{"formula": "OH-functionalized 4H-SiC(0001) with one group per top-layer Si atom", "case": "band of the bend of OH bonded to Mo and Si (the lower in wavenumber of 2 such; one mode per cell) at the reacting site after the step O-H* + MoO2Cl2 → O-MoO2Cl* + HCl, 1.0 nm² cell", "xc": "PBEsol", "remark": "not checked against measurements; an idealized termination; the product may have lower forms; rough, from few k-points", "per-cell infrared absorption intensity summed over x and y in the surface plane [km/mol]": 7.0}
{"formula": "Cu_2 supported on Si(100)(2×1)-Cl, two Cl per dimer (one on each dimer atom)", "case": "lowest heaped or upright form", "xc": "r²SCAN+rVV10", "remark": "an atom lies within the surface", "Σq_Bader over the cluster atoms [e]": 0.08, "E_adh, frozen free-cluster reference (positive = bound) [eV]": 3.00}
{"formula": "tetragonal rutile tin(IV) oxide", "case": "Mg_Sn center, net spin 1 μB at charge -1 and 0 μB at charge -2", "xc": "HISS + one-dimensional multiphonon theory with HSE06 coupling", "remark": "from an extrapolated curve; near or past the s-wave limit, so it only shows fast capture; such values missed their lab check badly, and real capture can be far faster", "direct NMP hole capture cross section, 300 K, charge state -2 [cm²]": 8.5e-13}
{"formula": "GaN (gallium mononitride)", "case": "Li_Ga–Si_Ga complex, charge 0, Cs symmetry, local vibrational mode: the 7th highest of 11, in a phonon gap", "xc": "r²SCAN", "mode kinetic energy fraction on the defect Li": 0.02, "tilt of the defect Si atom's oscillation direction away from the c-axis [deg]": 64}